Calculated properties

HSE06 + SOC gives In0.375Ga0.625As/In0.8125Ga0.1875As0.0625P0.9375 on In0.375Ga0.625As(001) an Ec(In₀.₈₁₂₅Ga₀.₁₈₇₅As₀.₀₆₂₅P₀.₉₃₇₅) - Ec(In₀.₃₇₅Ga₀.₆₂₅As) of 0.296 eV, an Ev(In₀.₃₇₅Ga₀.₆₂₅As) - Ev(In₀.₈₁₂₅Ga₀.₁₈₇₅As₀.₀₆₂₅P₀.₉₃₇₅) of 0.413 eV, a calculated Eg(In₀.₃₇₅Ga₀.₆₂₅As) of 0.743 eV and a calculated Eg(In₀.₈₁₂₅Ga₀.₁₈₇₅As₀.₀₆₂₅P₀.₉₃₇₅) of 1.45 eV.